DFT results

Crystal, Case, Method, Remark, Energy at the top of the minimum-energy path relative to the unreacted neutral dangling bond and isolated H2O [eV]
"threefold-coordinated Si with two Si and one O neighbours and a dangling bond, near the SiO2/Si(001) interface (model 3)", "0.7 Å into the Si from interface 2, total charge 0, reaction: Si• + H2O → Si-OH + H", r2SCAN meta-GGA, "one path at one site in one model; the bonds that change differ from those named; the released atom ends up bonded, not free; only one step of a longer route, starting from an intermediate; not checked against measurements", 0.79